Formula & Space group & System & Method & Remark & Result \\
\hline
PtAl & P213 & free-standing 1.22 nm thick (100) film, 10 atomic layers, both faces Al/Pt-terminated and cut 0.92 Å above the next Al/Pt layer, with 4.2 H atoms/nm² adsorbed in an ordered layer on the top face, 300 K, current along the less conductive in-plane <100> axis & RPBE on rescaled r2SCAN geometries & not checked against measurements & ballistic conductance per unit width 4.33 G₀/nm; area-normalized ballistic conductance 0.272 ×10¹⁵ S/m²; area-normalized ballistic conductance relative to bulk 1.17; bulk-normalized conductivity (CRTA, same τ as bulk) 0.987; ballistic conductance ratio G/G_clean (same crystallographic direction) 0.830 \\
AlSc & Pm-3m & freestanding 3.1 nm thick membrane with (110) surface orientation, made, conduction along [001] at 300 K, 13 atomic planes thick & r2SCAN & not checked against measurements & ballistic conductance per unit width for a Fermi level shift of -0.2 eV 15.0 G₀/nm; ballistic conductance per unit width for a Fermi level shift of -0.1 eV 14.8 G₀/nm; ballistic conductance per unit width for a Fermi level shift of +0.1 eV 15.6 G₀/nm; ballistic conductance per unit width for a Fermi level shift of +0.2 eV 15.9 G₀/nm \\
Al2Sc & Fd-3m & freestanding 1.09 nm thick membrane with (111) surface orientation, made, 9 atomic layers thick, terminated on each side by Al 1.64 Å above the next Sc plane before relaxation, current in the [1-21] direction at 300 K & r2SCAN & not checked against measurements & ballistic conductance per unit width 7.60 G₀/nm; area-normalized ballistic conductance 0.540 ×10¹⁵ S/m²; area-normalized ballistic conductance relative to bulk 0.986; bulk-normalized conductivity (CRTA, same τ as bulk) 0.963 \\
Si2W & I4/mmm & freestanding 1.14 nm thick membrane with (110) surface orientation, made, 5-atomic-layer slab, ordered N adsorption on the top side at a coverage of 5.6 × 10¹⁴ atoms/cm², conduction along [1-10] at 300 K & r2SCAN & not checked against measurements & ballistic conductance per unit width 6.38 G₀/nm; area-normalized ballistic conductance 0.435 ×10¹⁵ S/m²; area-normalized ballistic conductance relative to bulk 3.32; bulk-normalized conductivity (CRTA, same τ as bulk) 1.27; ballistic conductance ratio G/G_clean (same crystallographic direction) 1.04 \\
W & Im-3m & freestanding 1.12 nm thick membrane with (110) surface orientation, made, 5-atomic-layer slab, ordered O adsorption on the top side at a coverage of 7 × 10¹⁴ atoms/cm², conduction along [001] at 300 K & PBEsol + non-self-consistent spin-orbit coupling on rescaled r2SCAN geometries & not checked against measurements & ballistic conductance per unit width 10.8 G₀/nm; area-normalized ballistic conductance 0.753 ×10¹⁵ S/m²; area-normalized ballistic conductance relative to bulk 0.846; bulk-normalized conductivity (CRTA, same τ as bulk) 0.589; ballistic conductance ratio G/G_clean (same crystallographic direction) 0.671 \\
NbAs & I41md & free-standing 2.95 nm thick (001) film, 20 atomic layers, unlike faces with the top one Nb-terminated, 300 K, current along the less conductive in-plane <100> axis & r2SCAN & not checked against measurements; magnetic here, unlike the bulk, perhaps spuriously & ballistic conductance per unit width for a Fermi level shift of -0.2 eV 10.8 G₀/nm; ballistic conductance per unit width for a Fermi level shift of -0.1 eV 9.21 G₀/nm; ballistic conductance per unit width for a Fermi level shift of +0.1 eV 5.01 G₀/nm; ballistic conductance per unit width for a Fermi level shift of +0.2 eV 6.33 G₀/nm \\
Ni & Fm-3m & freestanding 1.1 nm thick membrane with (110) surface orientation, made, conduction along [1-10] at 300 K, 9 atomic planes thick & r2SCAN on rescaled PBEsol geometries & not checked against measurements & ballistic conductance per unit width for a Fermi level shift of -0.2 eV 21.6 G₀/nm; ballistic conductance per unit width for a Fermi level shift of -0.1 eV 22.2 G₀/nm; ballistic conductance per unit width for a Fermi level shift of +0.1 eV 22.0 G₀/nm; ballistic conductance per unit width for a Fermi level shift of +0.2 eV 22.3 G₀/nm \\
Re & P63/mmc & free-standing 0.42 nm thick (10-11) film, 4 atomic layers, both faces Re-terminated and cut 0.35 Å above the next layer, 300 K, current along [11-2-3] & RPBE on rescaled r2SCAN geometries & not checked against measurements & ballistic conductance per unit width for a Fermi level shift of -0.2 eV 6.76 G₀/nm; ballistic conductance per unit width for a Fermi level shift of -0.1 eV 6.67 G₀/nm; ballistic conductance per unit width for a Fermi level shift of +0.1 eV 4.93 G₀/nm; ballistic conductance per unit width for a Fermi level shift of +0.2 eV 6.12 G₀/nm \\
Al3Sc & Pm-3m & free-standing 0.94 nm thick (111) film, 4 atomic layers, 300 K, current along [10-1] & r2SCAN & not checked against measurements & ballistic conductance per unit width for a Fermi level shift of +0.2 eV 5.43 G₀/nm \\
AlOs & Pm-3m & freestanding 2.97 nm thick membrane with (110) surface orientation, made, conduction along [1-10] at 300 K, 14 atomic planes thick & PBEsol + non-self-consistent spin-orbit coupling on rescaled r2SCAN geometries & not checked against measurements & ballistic conductance per unit width 32.0 G₀/nm; area-normalized ballistic conductance 0.836 ×10¹⁵ S/m²; area-normalized ballistic conductance relative to bulk 0.669; bulk-normalized conductivity (CRTA, same τ as bulk) 0.529 \\
Al3Pd2 & P-3m1 & freestanding 1.48 nm thick membrane with (11-20) surface orientation, made, conduction along [1-100] at 300 K, 7 atomic planes thick & PBEsol + non-self-consistent spin-orbit coupling on rescaled r2SCAN geometries & not checked against measurements & ballistic conductance per unit width 9.51 G₀/nm; area-normalized ballistic conductance 0.500 ×10¹⁵ S/m²; area-normalized ballistic conductance relative to bulk 0.883; bulk-normalized conductivity (CRTA, same τ as bulk) 0.548 \\
Al3Pt2 & P-3m1 & freestanding 1.04 nm thick membrane with (0001) surface orientation, made, 10 atomic layers thick, terminated on each side by Al 0.97 Å above the next Pt plane before relaxation, current in the [1-100] direction at 300 K & PBEsol on rescaled r2SCAN geometries & not checked against measurements & ballistic conductance per unit width for a Fermi level shift of -0.2 eV 6.96 G₀/nm; ballistic conductance per unit width for a Fermi level shift of -0.1 eV 6.52 G₀/nm; ballistic conductance per unit width for a Fermi level shift of +0.1 eV 5.45 G₀/nm; ballistic conductance per unit width for a Fermi level shift of +0.2 eV 5.22 G₀/nm \\
Al3Zr & I4/mmm & free-standing 0.71 nm thick (110) film, D023 structure, 5 atomic layers, both faces Al-terminated, 300 K, current along [1-1-1] & RPBE on rescaled r2SCAN geometries & not checked against measurements & ballistic conductance per unit width 4.31 G₀/nm; area-normalized ballistic conductance 0.468 ×10¹⁵ S/m²; area-normalized ballistic conductance relative to bulk 1.53; bulk-normalized conductivity (CRTA, same τ as bulk) 1.30 \\
CTa & Fm-3m & freestanding 0.39 nm thick membrane with (111) surface orientation, made, 3-atomic-layer slab, Ta termination on both surfaces, 300 K, current ∥ [10-1] & r2SCAN & not checked against measurements & ballistic conductance per unit width for a Fermi level shift of -0.2 eV 5.51 G₀/nm; ballistic conductance per unit width for a Fermi level shift of -0.1 eV 4.14 G₀/nm; ballistic conductance per unit width for a Fermi level shift of +0.1 eV 2.93 G₀/nm; ballistic conductance per unit width for a Fermi level shift of +0.2 eV 4.15 G₀/nm \\
Al2Au & Fm-3m & freestanding 2.34 nm thick membrane with (110) surface orientation, made, conduction along [001] at 300 K, 11 atomic planes thick & r2SCAN & not checked against measurements & ballistic conductance per unit width for a Fermi level shift of -0.2 eV 19.3 G₀/nm; ballistic conductance per unit width for a Fermi level shift of -0.1 eV 18.6 G₀/nm; ballistic conductance per unit width for a Fermi level shift of +0.1 eV 16.2 G₀/nm; ballistic conductance per unit width for a Fermi level shift of +0.2 eV 16.6 G₀/nm \\
AsTa & I4_1md & freestanding 4.1 nm thick membrane with (001) surface orientation, made, 28 atomic layers thick, inequivalent surfaces, Ta termination on top, in-plane current along the less conductive <100> direction at 300 K & RPBE on rescaled r2SCAN geometries & not checked against measurements; the relaxation wasn't fully converged & ballistic conductance per unit width 8.35 G₀/nm; area-normalized ballistic conductance 0.156 ×10¹⁵ S/m²; area-normalized ballistic conductance relative to bulk 3.86; bulk-normalized conductivity (CRTA, same τ as bulk) 2.88; majority-spin fraction of the ballistic conductance 48 % \\